Calculated properties

AlCoO3 [#148], (10-11) surface plane, d_slab = 7.9 Å
functional: SCAN
CBM depth below vacuum: 5.52 eV